{"compound": "Ti solute at the Σ3 (111)[1-10] STGB in fcc Rh", "system": "Γ = 1/0.75 atoms/nm²", "method": "r2SCAN", "remark": "not checked against measurements; the host has moments that may be an artifact", "free-surface segregation energy from a substitutional site in bulk Rh (negative if bound) (solute at its most stable site on either fracture surface) [eV]": -0.42}